First-principles data

Y2Sc2InN5 (C2/m), (100) slab, d_slab = 14.1 Å by DFT-LDA -> surface energy per unit area 3.1 J m⁻²